Q: What does r2SCAN+U give for CsMoO(P2O7) in #14?
A: The formation enthalpy is -2.40 eV per atom.

Experiment gives AgBr (Fm-3m) a formation enthalpy of -100.37 kJ/mol (298 K).
Task: estimate the HSE06 result for silver bromide in #164 (spin-unpolarized).
Answer: formation enthalpy -0.43 eV per atom

Task: estimate the r2SCAN result for intermetallic EuIr2Ga2 in #139.
Answer: formation enthalpy -0.70 eV per atom

Task: estimate the HSEsol result for BaZnSi2Te6 in #1.
Answer: formation enthalpy -0.59 eV per atom